Simulation summary

AsAuSr [P6_3/mmc], (11-20) face, 6.7-Å-thick slab
functional: HISS
ionization potential (IP): 4.3 eV

MgSSe2Zn2 [I-4m2], (100) face, 7.9-Å-thick slab
functional: SevenNet-0 (machine-learned potential)
surface formation energy: 0.4 J/m2

NiO [Fm-3m], Zn substituting for Ni, 1 in 16
functional: GGA-PBEsol
remark: not the ground state; doubtful: two programs disagree under PBEsol
mean density of states in a window of roughly ±0.4 eV centred on EF: 0.813 states/eV per atom
cell spin magnetic moment: 16.19 Bohr magnetons
largest single-site spin moment (m_max): 1.325 Bohr magnetons

SiSe [Cmc21], sheet, 3 layers
functional: PET-OMAD-S+D3(BJ) (machine-learned potential)
remark: doubtful
cleaving energy: 0.5 J/m2

AuHf [P4/nmm], (001) face, 12.5-Å-thick slab
functional: GGA-PBEsol
surface formation energy: 2.5 J/m2

Br6Ca2Pb [P-31m]
functional: HSE
enthalpy of formation: -1.9 eV atom⁻¹

NiAl2O4 [I41/amd], Hf substituting for Al, 1 in 8
functional: GGA-PBEsol
mean density of states in a window of roughly ±0.4 eV centred on EF: 0.397 states/eV per atom
near-EF spin polarization: -99.87 %
cell spin magnetic moment: 7 Bohr magnetons
largest single-site spin moment (m_max): 1.454 Bohr magnetons

RhPdCu6 [P4/mmm]
functional: r²SCAN
cell parameter a: 3.651 angstrom
c lattice constant: 7.360 angstrom